{"compound": "In7BAs8", "space_group": "Pmm2", "method": "PET-OMAD-S (machine-learned potential)", "K0 [GPa]": 57}
{"compound": "Ta2WMoP4", "space_group": "Pmm2", "method": "PBEsol", "atomic volume [Å³/atom]": 14.8}